Calculated properties

We ran HISS on an O vacancy with added 2 F near the interface of amorphous HfO2 on amorphous SiO2 (model 2) (1.0 Å into the amorphous HfO2 from interface 1) (remark: one site in one model; a lower structure may be missing; not checked against measurements) and found that its binding energy (positive if bound) relative to 2 free F atoms (Fermi level at the VBM of amorphous HfO2) is 3.75 eV and its binding energy (positive if bound) relative to 2 free F atoms (Fermi level at mid-gap of amorphous HfO2) is 10.11 eV.